## Ru at the Σ7(321)[-111] symmetric tilt GB in fcc Rh, areal solute density 1.23 atoms/nm²
RPBE results
remark: the same calculation in r2SCAN missed its lab check
segregation energy from its most stable site in bulk Rh (negative if bound) (most stable site): -0.05 eV